{"formula": "bixbyite diindium trioxide", "sg": "Ia-3", "case": "osmium-on-indium substitution (OsIn), on In bonded to 6 O at 2.18 Å on average, magnetization 3 μB per cell at charge +2 and 2 μB per cell at charge +1", "xc": "HSE06 + one-dimensional multiphonon theory", "remark": "depends on where the coupling is taken; such values missed their lab check badly, and real capture can be far faster", "direct multiphonon electron capture cross-section at 450 K, charge state +2 [cm²]": 5.9e-14}